{"formula": "Rh3PtGa2", "sg": "P2/m", "case": "neutral O interstitial, 24-atom cell, from the pure elements", "xc": "MACE-MPA-0 (machine-learned potential)", "formation energy [eV]": 0.93}